{"compound": "titanium nickel germanide Ti6Ni16Ge7", "space_group": "Fm-3m", "method": "r2SCAN", "DOS within ~0.4 eV of E_F [states/eV per atom]": 0.645}
{"compound": "HfZrGe2O8", "space_group": "P2", "system": "(100) plane strained biaxially by -1%", "method": "PET-MAD-S 1.6 (machine-learned potential)", "volume per atom [A^3/atom]": 12.1}
{"compound": "indium gallium oxide InGaO3", "space_group": "R-3", "system": "(0001) plane strained biaxially by -1.2%", "method": "PBEsol", "m_e* [m₀]": 0.19}
{"compound": "yttrium indium nitride Y2InN3", "space_group": "P-3m1", "method": "PBE+D3(BJ)-ATM", "static relative permittivity": 43.3}
{"compound": "InSi2PO8", "space_group": "I-4m2", "method": "PET-MAD-S 1.6 (machine-learned potential)", "volume per atom [A^3/atom]": 9.6}
{"compound": "CaCu5-type YCu5", "system": "in the unit cell of CaCu5", "method": "PBEsol", "average nearest-neighbor distance [Å]": 2.538, "avg. NN distance at the Y site (18 neighbors) [Å]": 3.107}
{"compound": "copper cobalt oxide CuCo5O6", "space_group": "P3m1", "system": "external pressure of 8 GPa", "method": "vdW-DF-C09", "magnetic moment per atom [Bohr magnetons per atom]": 1.08}
{"compound": "GaAlNSb", "space_group": "P3m1", "system": "in the unit cell of InAlNSb", "method": "vdW-DF", "DOS within ~0.2 eV of E_F [states/eV per atom]": 0.316}
{"compound": "Au-La compound Au3La", "space_group": "Fm-3m", "method": "vdW-DF-cx", "mean Fermi velocity ⟨v_F⟩ [10⁵ m/s]": 7.106}
{"compound": "Mn-Fe-Co compound MnFe2Co", "space_group": "Imm2", "method": "PBE", "volume per atom [A^3/atom]": 11.4}
{"compound": "t-HfO2", "system": "(001) plane strained biaxially by -2%", "method": "HSE06@PBE", "calculated E_g^dir [eV]": 6.564, "expt.": "unstrained HfO2 (phase not stated): smallest direct gap 5.9 eV"}
{"compound": "NbVCSi", "space_group": "P4/mmm", "method": "PBE", "calculated density [g/cc]": 5.869, "average nearest-neighbor distance [Å]": 2.309, "lattice constant a [Å]": 3.266, "c lattice constant [Å]": 4.880, "avg. NN distance at the V site (6 neighbors) [Å]": 2.353}
{"compound": "ZrSiC2", "space_group": "P3m1", "system": "(0001) plane strained biaxially by -2%", "method": "MACE-MPA-0 (machine-learned potential)", "volume per atom [A^3/atom]": 13.1}
{"compound": "HfSi5N8", "space_group": "R-3m", "method": "MACE-MPA-0 (machine-learned potential)", "minimum optical phonon frequency ω_min at the Γ point (imaginary modes negative) [cm⁻¹]": 117.7}
{"compound": "Ca4Al6O12S", "space_group": "I-43m", "method": "r2SCAN", "m_e* [m₀]": 0.44}
{"compound": "MoWSe4", "system": "sheet", "method": "WC", "valence band maximum below the vacuum level [eV]": 5.12}